DFT results

amorphous Si$_{0.81}$Mg$_{0.14}$Y$_{0.05}$O$_{0.937}$N$_{0.599}$ by a learned potential → density 2.843 g cm⁻³, total atom concentration 80.409 atoms/nm³, cation coordination number (average) 4.215
amorphous Ge$_{36}$As$_{28}$Te$_{26}$S$_{10}$ by r2SCAN+rVV10 (remark: a learned potential made the glass) → density 4.99 g cm⁻³
amorphous 56.2Ta$_2$O$_5$·43.8WO$_3$ by r2SCAN+rVV10 (remark: a learned potential made the glass) → density 6.76 g cm⁻³
amorphous Si$_{0.9}$Zr$_{0.1}$O$_{0.196}$N$_{1.203}$ by r2SCAN+rVV10 (remark: a learned potential made the glass) → density 3.314 g cm⁻³, Young's modulus of elasticity 217.499 GPa, avg. CN of cations 4.185, mean bond length ⟨d⟩ 1.792 Å, ΔE$_{form}$ -1.374 eV/atom
an amorphous solid of 50.0% Se, 50.0% Te by atoms by r2SCAN+rVV10 (remark: a learned potential made the glass) → density 5.15 g cm⁻³
amorphous Si$_{0.9}$B$_{0.1}$O$_{0.205}$N$_{1.163}$ by r2SCAN+rVV10 (remark: a learned potential made the glass) → density 2.896 g cm⁻³, Young's modulus of elasticity 224.187 GPa, avg. CN of cations 3.926, mean bond length ⟨d⟩ 1.706 Å, ΔE$_{form}$ -1.272 eV/atom
amorphous 60La$_2$O$_3$·40HfO$_2$ by r2SCAN+rVV10 (remark: a learned potential made the glass) → density 7.00 g cm⁻³
amorphous 49.4SiO$_2$·15.4Al$_2$O$_3$·27.2GeO$_2$·8B$_2$O$_3$ by r2SCAN+rVV10 (remark: a learned potential made the glass) → density 2.678 g cm⁻³, Young's modulus of elasticity 60.625 GPa, avg. CN of cations 3.909, mean bond length ⟨d⟩ 1.661 Å, ΔE$_{form}$ -2.632 eV/atom
amorphous 81.8Al$_2$O$_3$·18.2SiO$_2$ by r2SCAN+rVV10 (remark: a learned potential made the glass) → density 3.13 g cm⁻³
amorphous 33.3Al$_2$O$_3$·48.5SiO$_2$·18.2Sc$_2$O$_3$ by a learned potential → density 2.863 g cm⁻³, total atom concentration 78.782 atoms/nm³, cation coordination number (average) 4.580
amorphous In95Si5 oxide by r2SCAN+rVV10 (remark: a learned potential made the glass) → density 6.65 g cm⁻³
amorphous 74.7SiO$_2$·20SrO·5.3La$_2$O$_3$ by r2SCAN+rVV10 (remark: a learned potential made the glass) → density 3.28 g cm⁻³
amorphous 74SiO$_2$·26SrO by r2SCAN+rVV10 (remark: a learned potential made the glass) → density 2.969 g cm⁻³, Young's modulus of elasticity 57.656 GPa, avg. CN of cations 4.630, mean bond length ⟨d⟩ 1.975 Å, ΔE$_{form}$ -3.074 eV/atom
amorphous Sb$_{45}$Se$_{55}$ by r2SCAN+rVV10 (remark: a learned potential made the glass) → density 5.27 g cm⁻³
amorphous 50.8Nb$_2$O$_5$·38.7SiO$_2$·10.5La$_2$O$_3$ by r2SCAN+rVV10 (remark: a learned potential made the glass) → density 4.11 g cm⁻³
amorphous Ca40Si38Al22 oxynitride with 33% N by r2SCAN+rVV10 (remark: a learned potential made the glass) → density 2.91 g cm⁻³